First-principles data

1. MeOH adsorbed on bare α-quartz SiO2(0001), closed by siloxane bridges, coverage 0.70 per nm², intact: r2SCAN+rVV10 adsorption-induced deformation energy of the surface 0.00 eV, distortion energy of the adsorbate, E_dist,ads 0.00 eV, interaction energy of adsorbate and substrate frozen in their adsorbed geometries -0.28 eV, non-local van der Waals contribution to the adsorption energy -0.13 eV, change in zero-point energy upon adsorption 0.03 eV, ω_max of the adsorbate (harmonic) 3816 cm^-1